Simulation summary

| Formula | Space group | Theory | Result |
|---|---|---|---|
| ReCu3Br2F6 | C2/m, No. 12 | r²SCAN | NN Re–F separation 1.92 Å; NN Cu–F separation 2.00 Å; NN Cu–Br separation 2.28 Å |
| HgGe2S4 | I4/m, No. 87 | r²SCAN+rVV10 | NN Ge–S separation 2.23 Å; NN Hg–S separation 3.66 Å |
| BiSb11 | Cm, No. 8 | r²SCAN+rVV10 | nearest-neighbour spacing d(Sb–Sb) 2.91 Å; NN Bi–Sb separation 3.00 Å |
| Sn4Ni2Sc3 | C2/m, No. 12 | r²SCAN | NN Ni–Sn separation 2.54 Å; NN Sc–Ni separation 2.66 Å; NN Sc–Sn separation 2.98 Å |
| Rh4IrZn5 | P4/mmm | r²SCAN | NN Rh–Zn separation 2.58 Å; NN Ir–Zn separation 2.60 Å |
| K2AgBr4 | P4/mmm | r²SCAN+rVV10 | NN Ag–Br separation 2.58 Å; NN K–Br separation 3.35 Å |
| SnPdTi6 | Pm-3, No. 200 | r²SCAN | nearest-neighbour spacing d(Ti–Ti) 2.48 Å; NN Ti–Pd separation 2.85 Å; NN Ti–Sn separation 2.89 Å |
| ZnRb2SbH | P21/m, No. 11 | r²SCAN+rVV10 | NN Zn–H separation 1.68 Å; NN Zn–Sb separation 2.61 Å; NN Rb–H separation 2.95 Å |